F-terminated Si(100)-(2×1), one F per dimer atom, etch step (*Ge)(*Si)(*SiF)SiF + F(g) → (*Si)(*SiF)SiF2 + *Ge• (F• breaking the Si-Ge back bond, from the Si side; Ge in place of one of the site's Si neighbours), simulation cell with a 1.18 nm² cross-section parallel to the surface | r2SCAN+rVV10 (remark: its electronic state is in doubt) | length of the newly formed Si-F bond in the product: 1.59 angstrom